DFT results

compound & space group & case & theory & remark & result \\
\hline
amorphous Ga-Zn oxide (Ga:Zn = 1:2) & - & Ga atom (bonded to 4 O; 3.04 Å from the defect) at an O vacancy holding two H (charge +2; as one H on metal and a hydroxyl; the missing O was bonded to 2 Ga and 1 Zn; nearest metals Ga at 1.8 Å, Ga at 1.9 Å, Zn at 2.3 Å, Zn at 2.7 Å and Zn at 3.6 Å) & r2SCAN & not checked against measurements; a learned potential made the glass; without the cell's charged background, about 0.2 eV higher per unit of positive charge; with the core hole its sign may differ & initial-state ΔBE(Ga 1s) vs. the Ga mean in the defect-free film -0.12 eV; initial-state Ga 1s core-level shift (CLS) from the same atom's binding energy in the pristine structure 0.35 eV \\
aqueous-phase Ge–H scission of Ge(OH)$_{3}$-H by HF & - & extra explicit waters: 3, etchant: 1 M, mechanism: associative & r2SCAN-D4/SMD//B3LYP-D4 & this method missed its lab check; ωB97M-V's barriers for Ge and SiGe are far above those from measured etch rates & Gibbs free energy barrier at 25 °C (largest rise from the reactants or any preceding minimum) 98.8 kJ/mol; log10 of the pseudo-first-order Eyring rate constant per bond in s⁻¹ at 25 °C and 1 mol/L etchant -4.5 \\
NiTaB$_{2}$ & Pnma, #62 & crystal structure from r2SCAN, cell edges b, a, c in order of increasing length & r2SCAN with spin–orbit coupling + Boltzmann transport with a constant mean free path & the same calculation in r2SCAN missed its lab check; so anisotropic that a polycrystal's value can lie far from the mean & Hall carrier density at 295 K from the absolute value of the average Hall coefficient 1.66 ×10²² cm⁻³; μ$_{Hall}$/ℓ (T = 295 K, MFP ℓ in nm) 1.61 cm²/Vs \\
CH$_{3}$N(CH$_{3}$)CH$_{2}$CH$_{2}$NCH$_{3}$(ads) → CH$_{3}$N(CH$_{3}$)CH$_{2}$CH$_{2}$NCH$_{2}$(ads) + H(ads) on NiSi(111) with mixed Ni/Si termination & - & - & r2SCAN+rVV10//rev-vdW-DF2 & not checked against measurements & reaction energy at infinite separation of the adsorbed species -0.48 eV \\
Si(111):H with one H on every top-layer Si atom, after uptake of 0.9 HF per nm² & - & surface unit cell of 1.15 nm² & r2SCAN+rVV10 & a rebuilt layer, which a real surface needn't reach & number of cleaved back bonds in the supercell 1 \\
hydroxylated monoclinic HfO2(-111), with 2.3 terminal OH and 2.3 bridging OH per nm² & - & band of the O-H stretch of hydrogen-bonded OH bonded to two Hf (3 modes per cell), 1.3 nm² cell & PBEsol & - & average length of the bonds undergoing the stretching vibration 1.030 Å \\
uncovered (111) face of In$_{2}$O$_{3}$ in its bixbyite form & - & surface In atom (bonded to 5 O, and to Cl of the adsorbate; 1.0 Å below the adsorbate-free surface's top heavy atom; one of 2 alike) beside reacted SiMe3Cl (split into C3H9Si (on O) and Cl (on In)), adsorption density 0.56 nm⁻² & HSE06 ΔSCF on r2SCAN+rVV10 geometries & its lab check passed, but had no case like this; other products may be lower & binding energy offset of the indium 3d5/2 photoemission peak from the substrate's own peak 0.20 eV \\
a-In–Ga–Zn–O with cation ratio In:Ga:Zn = 5:1:6 & - & O atom (neighbours Ga at 1.86 Å (which has 4 O), In at 2.12 Å (5 O), In at 2.28 Å (6 O), In at 2.47 Å (5 O); 2.33 Å from the defect) at interstitial H (charge -1; as H on metal; nearest metals In at 1.9 Å, Zn at 1.9 Å, Zn at 2.4 Å, In at 2.5 Å and Ga at 3.2 Å) & LAK on r2SCAN geometries & such values missed their lab check; a learned potential made the glass; usually not the lowest form at this charge & NQCC C_Q for ¹⁷O 4.45 MHz; asymmetry parameter η of the electric field gradient tensor 0.29 \\
atomic O on Si-precovered Mo(321) (16.2 Si/nm²) & - & 1.11 nm² surface supercell & rev-vdW-DF2 & this method missed its lab check on clean surfaces & E$_{f}$ (vs. H$_{2}$O(g), H$_{2}$(g)) -1.10 eV; adsorption energy relative to that on the clean surface (positive = destabilized) 0.72 eV \\
SiO$_{2}$(101) (α-cristobalite, OSiMe3: 2.4 nm⁻², OH: 2.4 nm⁻²) & - & O atom (in OH; bonded to H, and to Si of the surface; donating an H bond to O) of reacted H2O2 (split into CH4O (with CH3 from the slab, with no bond to the surface) and OH (on Si)), adsorption density 0.61 nm⁻² & r2SCAN on r2SCAN+rVV10 geometries & one of several forms of this termination; other products may be lower & ground-state QTAIM charge of O -1.53 e; Bader charge of O with the core hole (hole charge included) -0.88 e; Bader electrons gained by the adsorbate upon core-hole creation (overestimates the charge transfer) 0.23 \\
NO adsorbate on NiSi$_{2}$(111), Si-terminated & - & - & detailed balance with unit sticking on optB88-vdW//rev-vdW-DF2 & the same calculation in rev-vdW-DF2 missed its lab check on binding energies; the surface itself rearranges & log10 of the desorption rate constant in s⁻¹ at 200 °C -1.0; log10 of the desorption rate constant in s⁻¹ at 300 °C 2.2; log10 of the desorption rate constant in s⁻¹ at 400 °C 4.4 \\
gas-phase dissociative electron attachment e⁻ + dmamp → (CH3)2NCH2C(CH3)2 + O⁻ & - & parent molecule: 1-dimethylamino-2-methyl-2-propoxyl radical & B2GP-PLYP-D3(BJ)//ωB97X-D3(BJ) & not checked against measurements & thermodynamic threshold energy at 0 K 2.35 eV \\
amorphous InGaZnO$_{4}$ bearing 6.9 OH groups per square nanometer & - & Al atom (in C3H8AlO2; bonded to 2 O, and to 2 O of the surface) of the adsorbed product of the step O-AlMe(OiPr)* + H2O → O-Al(OH)(OiPr)* + CH4 (earlier: AlMe2(OiPr) monomer binds at O-H and loses Me as CH4), adsorption density 0.86 nm⁻² & r2SCAN ΔSCF on r2SCAN+rVV10 geometries & its lab check passed, but had no case like this; one small patch, and a learned potential made the glass; the surface is metastable, as it has a lower form; its calibration, in a metal, may not carry over; the product may have lower forms & Al 2p3/2 binding energy (referenced to the vacuum level of the adsorbate-free surface, calibrated to one measured line) 78.62 eV \\
polar Pca2_1 HfO$_{2}$(001) slab between two RuAl(110) electrodes held at the same potential & - & film: 8 cation layers, single domain, electrodes: CsCl-type RuAl strained to film, interfaces: abrupt, polarization reference: cubic fluorite & r2SCAN+rVV10 & not checked against measurements & algebraically smaller principal strain of the electrode made commensurate with the film (compression negative) 1.1 %; principal strain ε$_{max}$ of the electrode constrained to the film lattice (negative if compressive) 3.0 % \\
GaAs & F-43m & perfect 60° dislocation, Burgers vector 1/2⟨110⟩, line along ⟨110⟩, glide plane (111), core structure: glide set, with a 5/7 ring and a single period, dipole array with cores 20 Å apart & HSE06 on r2SCAN geometries & not checked against measurements & E$_{core}$ + E$_{el}$ per unit length, mean of As and Ga cores 0.959 eV/Å \\
monoclinic P21/c Hf$_{0.5}$Zr$_{0.5}$O$_{2}$ with 6.25% cation-site Be doping and 3.12% of O sites vacant for charge compensation & - & cell and ions relaxed to zero stress, single Hf$_{15}$Zr$_{15}$Be$_{2}$O$_{62}$ SQS cell & r2SCAN+rVV10 & not checked against measurements & polycrystalline bulk modulus in the Hill approximation 193 GPa; polycrystalline shear modulus in the Hill approximation 88 GPa \\
Ta(NH$_{2}$)F* → Ta(HF)(NH)* on the N-terminated ε-TaN(10$\bar{1}$1) surface & - & - & rev-vdW-DF2 & - & N-H bond length in the transition state (breaking bond) 2.64 Å; F–H distance in the transition state, forming bond 0.96 Å; imaginary frequency of the transition state (magnitude, rigid slab) 228 cm⁻¹; net Bader charge on the adsorbate in the activated complex 0.46 e; E$_{ZPE}$(TS) − E$_{ZPE}$(IS) -0.12 eV \\
Cp/Co(0001) & - & 0.85 nm² surface supercell & r2SCAN+rVV10//rev-vdW-DF2 & not checked against measurements; a forced packing, past saturation; its magnetic state may differ from rev-vdW-DF2's & average formation energy per adsorbate at a coverage of 4.7 nm⁻², relative to gas-phase CH$_{4}$ and H$_{2}$ 6.15 eV \\
zinc blende AlN co-doped with 8.33% Ca and 8.33% Hf on the cation sites & - & cell and ions relaxed to zero stress, single Al$_{40}$Ca$_{4}$Hf$_{4}$N$_{48}$ SQS cell & PBEsol & not checked against measurements & total energy relative to the wurtzite structure 57.7 meV per formula unit \\
vacancy-compensated layered hexagonal Al$_{0.75}$Sc$_{0.25}$N (buckling fixed at zero, 18.8 cation% Be, 6.25% of N sites vacant) & - & cell and ions relaxed to zero stress, single Al$_{27}$Sc$_{12}$Be$_{9}$N$_{45}$ SQS cell & HSE06 on r2SCAN+rVV10 geometries & not checked against measurements & total energy relative to the wurtzite structure 82.3 meV per formula unit \\
a-In–Ga–Zn–O with cation ratio In:Ga:Zn = 1:3:2 & - & O atom (bonded to 2 Ga and 1 Zn; 3.20 Å from the defect) at an O vacancy holding one H (charge -1; as H on metal; the missing O was bonded to 1 In, 1 Ga and 1 Zn; nearest metals Zn at 1.8 Å, In at 2.3 Å, Ga at 2.8 Å, Zn at 3.2 Å and Ga at 3.5 Å) & r2SCAN & not checked against measurements; a learned potential made the glass; metals trap two of the electrons, and in HSE06 such forms are almost never as stable as charge +1; includes a lasting rearrangement of the glass; without the cell's charged background, about 0.2 eV higher per unit of positive charge; with the core hole its sign may differ & initial-state ΔBE(O 1s) vs. the O mean in the defect-free film 0.19 eV; initial-state O 1s core-level shift (CLS) from the same atom's binding energy in the pristine structure 0.31 eV \\
gaseous HfCl(NH2)3 & - & name: triamidochlorohafnium & binary-encounter-Bethe (BEB) theory on Hartree-Fock orbitals with an ωB97M-V threshold & not checked against measurements; Hartree-Fock's electronic state may differ from DFT's & Maxwellian electron-impact ionization rate coefficient at T$_{e}$ = 2 eV 3.5e-16 m³/s; Maxwellian electron-impact ionization rate coefficient at T$_{e}$ = 3 eV 3e-15 m³/s; Maxwellian electron-impact ionization rate coefficient at T$_{e}$ = 5 eV 2e-14 m³/s; Maxwellian electron-impact ionization rate coefficient at T$_{e}$ = 10 eV 1e-13 m³/s \\
a-In–Ga–Zn–O with cation ratio In:Ga:Zn = 1:1:4 & - & 48 Zn atoms, defect-free, melt-quenched sample 3 & r2SCAN & not checked against measurements; a learned potential made the glass & average initial-state Zn 1s binding energy shift of the 40 atoms coordinated by 4 O, relative to the average over all Zn atoms 0.03 eV; average initial-state Zn 1s binding energy shift of the 7 atoms coordinated by 5 O, relative to the average over all Zn atoms -0.15 eV \\
gas-phase reaction Cu(nacnac)(N2) → Cu(nacnac) + N2 & - & nacnac: N,N'-dimethyl-2,4-pentanediiminato & a collision-limit estimate on ωB97M-V//PBE0-D3(BJ) & not checked against measurements & maximum possible log10 k∞ at 200 °C, k∞ in s⁻¹ 12.6 \\
Fe/1H-WS$_{2}$ free-standing monolayer with a four-S vacancy cluster made of two adjacent empty columns (one Fe atom) & - & - & rev-vdW-DF2 on r2SCAN+rVV10 geometries & not checked against measurements; assumes that the spin changes freely & penetration barrier through the sheet from the landing site 1.77 eV \\
IrGa2 & Cmcm & r2SCAN structure, axes a < c < b & HSE06 & - & (ρ₀λ)_a, constant mean free path 9.47 ×10⁻¹⁶ Ω m²; ρλ along the b axis at constant λ 62.0 ×10⁻¹⁶ Ω m²; ρλ along the c axis at constant λ 54.9 ×10⁻¹⁶ Ω m²; product of bulk resistivity and electron mean free path ρ$_{0λ}$ (constant λ, conductivity averaged over directions) 21.4 ×10⁻¹⁶ Ω m² \\
gallia (Ga$_{2}$O$_{3}$) & C2/m, #12 & β-Ga2O3 structure, b < c < a, β = 104°, uniaxial tensile stress along [101] & r2SCAN & - & E (small strain) 151 GPa \\
clean RuAl(110) & - & C atom (in CH3; bonded to 3 H, and to 2 Ru of the surface) of reacted AlMe2(OiPr) (split into C4H10AlO (on Al and Ru) and CH3 (on Ru)), adsorption density 1.00 nm⁻² & RPBE ΔSCF on r2SCAN+rVV10 geometries & not checked against measurements; other products may be lower & C 1s BE shift referenced to C with 3 H and one Al as bonded neighbours in Me2Al(OiPr) vapour, after addition of the adsorbate-free substrate's work function -0.98 eV \\
planar-constrained layered hexagonal phase of Al$_{0.75}$Sc$_{0.25}$N with 4.17% of the cations replaced by Be and 4.17% of the anions by O & - & cell and ions relaxed to zero stress, single Al$_{34}$Sc$_{12}$Be$_{2}$N$_{46}$O$_{2}$ SQS cell & r2SCAN+rVV10 & not checked against measurements & total energy relative to the wurtzite structure 121.9 meV per formula unit \\
the Σ39 (111) twist grain boundary in fcc Rh & - & - & RPBE & not checked against measurements & separation work 3.06 J/m2 \\
gaseous HfCl(NMe2)3 & - & name: chlorotris(dimethylamido)hafnium & ωB97M-V//ωB97X-D3(BJ) & not checked against measurements; the ion is at best metastable; a dipole-bound anion wouldn't show in this basis & adiabatic electron affinity -0.43 eV \\
anatase polymorph of TiO$_{2}$ with 1 Sc and 1 Sb incorporated substitutionally at Ti sites for every 8 formula units & - & most stable of the configurations tested, unstressed, monoclinic Cm & r2SCAN+rVV10 & not checked against measurements & fraction of O character at the top of the valence band 0.98; Ti contribution to the conduction band minimum 0.98 \\